Simulation summary

* (1 0 1) O3RbV surface [Pbcm]: r2SCAN meta-GGA (remark: perhaps lowered by a distortion) surface energy per unit area 0.4 J/m²
* (01-18) N3SY4 surface [R-3m]: r2SCAN meta-GGA workfunction 1.8 eV
* Pd5Pt5V2 [C2/m]: r2SCAN+rVV10 shear modulus G 89 GPa, tensile modulus 237 GPa
* PbBiO2Cl [Cmcm]: r2SCAN+rVV10 energy separation to the next conduction band at the CBM 0.81 eV, minimum splitting between the top two valence bands near the VBM 0.00 eV, smallest principal effective mass of holes 1.25 m_0, highest hole effective mass in any crystal direction 2.98 m_0, energy separation between the VBM and the opposite-spin valence band edge 0.00 eV, energy separation between the highest and second-highest valence bands at the VBM k-point 0.87 eV
* Lu2Sn2O7 [Fd-3m]: r2SCAN+rVV10 mean atomic volume 12 Å^3/atom
* Nb2ReMn3 [P63/mmc]: r2SCAN meta-GGA magnetization M 0.0 Bohr magnetons per atom
* (1 0 1) Pd4Se surface [P-421c]: r2SCAN meta-GGA surface energy per unit area 1.2 J/m²
* Ba2O7Ta2 [Cmcm]: HSE06 hybrid DFT theoretical VBM–CBM gap 4.4 eV